DFT results

r2SCAN predicts that B2LaScTe6 (R-3) has a harmonic mean of the directional hole effective masses of 0.400 mₑ.
PBE+D3(BJ) predicts that Ge5SiN8 (R-3m) has a harmonic mean of the directional hole effective masses of 0.762 mₑ.